Ti₂CdC MAX phase, crystal structure from r2SCAN / HSE06 + Boltzmann transport with a constant mean free path (remark: not checked against measurements) / Δρ_⊥/ρ_0 (orbital, averaged over three axes, Bλ = 100 T·nm) 0.90 % / Δρ_⊥/ρ_0 (orbital, averaged over three axes, Bλ = 1000 T·nm) 43 % / longitudinal orbital MR (three-axis average, field × mean free path = 100 T nm) 0.37 % / longitudinal orbital MR (three-axis average, field × mean free path = 1000 T nm) 6.8 %